According to GGA-PBEsol, a 6-atom platinum nucleus on the clean MgO(100) surface (most stable configuration found, no reaction with the surface) (remark: the same calculation in r2SCAN+rVV10 missed its lab check) has an energy gain per atom on clustering of isolated adatoms (positive if clustering is favorable) of 1.59 eV, a dissociation energy for loss of one atom as an isolated adatom of 2.00 eV, an energy per metal atom referenced to the bulk phase of the metal of 1.94 eV, an energy to split into supported clusters of 4 and 2 atoms of 3.48 eV and an energy to split into supported clusters of 3 and 3 atoms of 3.22 eV.

At the rev-vdW-DF2 level, Ni_6 cluster on the clean m-HfO$_{2}$(-111) surface (most stable configuration found, no reaction with the surface) (remark: the same calculation in r2SCAN+rVV10 missed its lab check; rests on an intact structure that is metastable against reacting with the surface) shows an energy gain per atom on clustering of isolated adatoms (positive if clustering is favorable) of 1.47 eV and a dissociation energy for loss of one atom as an isolated adatom of 1.58 eV.

According to GGA-PBEsol, a 3-atom Ta nanocluster on a single-layer 1T-HfS$_{2}$ nanosheet (most stable configuration found, no reaction with the surface) (remark: the same calculation in r2SCAN+rVV10 missed its lab check; a much lower form may have been missed; rests on an intact structure that is metastable against reacting with the surface) has an energy gain per atom on clustering of isolated adatoms (positive if clustering is favorable) of -0.10 eV, a dissociation energy for loss of one atom as an isolated adatom of 0.75 eV, an energy per metal atom referenced to the bulk phase of the metal of 2.69 eV and an E$_{bind}$ per atom, free-atom reference (positive = stable) of 6.24 eV.

According to GGA-PBEsol, a 4-atom Ta cluster on TiN(111), with a full layer of O in the places of the next N (lowest form found, unreacted with the surface) (remark: the same calculation in r2SCAN+rVV10 missed its lab check; a much lower form may have been missed; a larger cell may hold a lower, longer shape; rests on an intact structure that is metastable against reacting with the surface; an idealized termination) has an energy gain per atom on clustering of isolated adatoms (positive if clustering is favorable) of -0.26 eV, a dissociation energy for loss of one atom as an isolated adatom of 0.71 eV, an energy per metal atom referenced to the bulk phase of the metal of 2.42 eV, an E$_{bind}$ per atom, free-atom reference (positive = stable) of 6.52 eV and an energy to split into supported clusters of 2 and 2 atoms of 3.54 eV.

At the GGA-PBEsol level, Rh2 cluster on Ta(110) (most stable configuration found, no reaction with the surface) (remark: the same calculation in r2SCAN+rVV10 missed its lab check) shows an energy gain per atom on clustering of isolated adatoms (positive if clustering is favorable) of -0.05 eV, a dissociation energy for loss of one atom as an isolated adatom of -0.11 eV, an energy per metal atom referenced to the bulk phase of the metal of -0.68 eV and an E$_{bind}$ per atom, free-atom reference (positive = stable) of 7.35 eV.

At the rev-vdW-DF2 level, Fe cluster with 3 atoms on H-covered Si(111), at one H per top Si atom (most stable isomer identified, with any surface reaction) (remark: the same calculation in r2SCAN+rVV10 missed its lab check; it reacts with the surface, and a lower structure may well be missing) shows an energy gain per atom on clustering of isolated adatoms (positive if clustering is favorable) of 0.35 eV, an energy per metal atom referenced to the bulk phase of the metal of 1.89 eV and an E$_{bind}$ per atom, free-atom reference (positive = stable) of 3.14 eV.

According to HSE06+D3(BJ)//r2SCAN+rVV10, Rh_n (n = 6) on bare rutile-phase TiO$_{2}$(110) (most stable configuration found, no reaction with the surface) (remark: the same calculation in r2SCAN+rVV10 missed its lab check; depends on the slab's thickness) has an energy gain per atom on clustering of isolated adatoms (positive if clustering is favorable) of 0.87 eV, an E$_{bind}$ per atom, free-atom reference (positive = stable) of 3.22 eV and an energy to split into supported clusters of 4 and 2 atoms of 1.33 eV.

At the rev-vdW-DF2 level, the α-Al$_{2}$O$_{3}$(0001)-supported Pt_5 cluster (bare support) (most stable configuration found, no reaction with the surface) (remark: the same calculation in r2SCAN+rVV10 missed its lab check) shows an energy gain per atom on clustering of isolated adatoms (positive if clustering is favorable) of 1.68 eV, a dissociation energy for loss of one atom as an isolated adatom of 1.89 eV, an energy per metal atom referenced to the bulk phase of the metal of 1.79 eV and an energy to split into supported clusters of 3 and 2 atoms of 2.59 eV.